First-principles data

We ran PBEsol on a single Ta adatom at a square-microfacet (A-type) step on the Au(111) surface (remark: the adatom is metastable, as it's lower once it enters or rearranges the surface) and found that its energy at the lower step edge relative to the terrace is -1.626 eV.
When an isolated Ru adatom at a close-packed step edge of Pt(100) is calculated with RPBE, the energy at the lower step edge relative to the terrace is -0.156 eV.